Within DFT (r2SCAN), Ac4N2Se2O [Cm] (remark: doubtful: the cell and its end members may not have kept one structure) is found to have an energy of mixing from Ac4N2O3 and Ac4N2Se3 in the C2/m structure of 10.82 meV/atom.